Simulation summary

Task: estimate the HSE06 on r2SCAN geometries result for an O atom (bonded to 1 In, 1 Ga and 1 Zn at 1.84 to 2.15 Å) in low-density non-crystalline InGaZnO4 (mass density 5.53 g/cm³) (pristine, quenched model 4) (remark: such values missed their lab check; a learned potential made the glass).
Answer: nuclear quadrupole coupling constant C_Q of ¹⁷O 5.72 MHz